Computed values

compound  symmetry  lab value  theory  net magnetic moment μ [μB per atom]
MnFeB$_{3}$  Cmcm, #63  -  r²SCAN  0.00
Na$_{2}$LiUCl$_{6}$  R3, #146  -  r2SCAN+U  0.30
TlInNpCl$_{6}$  P4$_{2}$nm, #102  -  r2SCAN+rVV10  0.00
Co$_{2}$TaGa  P6$_{3}$/mmc, #194  -  r²SCAN  0.00
Cs2LaCeS4  P2/m  -  r2SCAN+rVV10  0.12
Co$_{2}$Mn$_{3}$O$_{8}$  Pmn2$_{1}$, #31  -  r2SCAN+U  0.23
Gd$_{2}$Ge$_{2}$O$_{7}$  P1, #1  -  r²SCAN  0.00
V$_{4}$CrRu$_{5}$  P4/mmm, #123  -  r²SCAN  0.11
V12CoAl3  Pmmm  -  r²SCAN  0.00
C$_{16}$H$_{9}$MnO$_{6}$  P$\bar{1}$, #2  -  r2SCAN+rVV10  0.00
Ti$_{11}$Rh$_{4}$Zn$_{9}$  Cmmm, #65  -  r²SCAN  0.11
β-Li$_{3}$VF$_{6}$  -  -  r2SCAN+U  0.20
CsNiInF$_{6}$  Imma, #74  -  r2SCAN+U  0.00
BaBe2MnF8  C2/m  -  r2SCAN+U  0.42
La$_{5}$Co$_{2}$  C2/c, #15  -  r²SCAN  0.00
Fr2KAmF6  Fm-3m  -  r²SCAN  0.60
CuCrRhSe$_{4}$  Imma, #74  CuCrRhSe4 (spinel, Fd-3m): saturation moment per atom = 0.3 μB  r²SCAN  0.34
La$_{5}$Sc$_{4}$Au$_{4}$  I4/m, #87  -  r²SCAN  0.00
Na2EuMgSb2  Pmc21  -  r2SCAN+rVV10  1.17
GdSCl  P2$_{1}$/c, #14  -  r2SCAN+rVV10  0.00
BaMgCoF$_{6}$  C2/c, #15  -  r2SCAN+U  0.33
FrTcF$_{6}$  R$\bar{3}$m, #166  -  r²SCAN  0.25
CsOsTeO$_{6}$  Imma, #74  -  r²SCAN  0.00
NpHBr5  C2/c  -  r2SCAN+rVV10  0.43